| Crystal | Space group | System | Theory | Surface energy σ [J m-2] |
|---|---|---|---|---|
| Cu3Sn | Cmcm, orthorhombic | (1 5 0) surface plane | DFT-r2SCAN | 1.02 |
| Nb2B3 | Cmcm, orthorhombic | (1 0 1) surface plane | DFT-r2SCAN | 2.71 |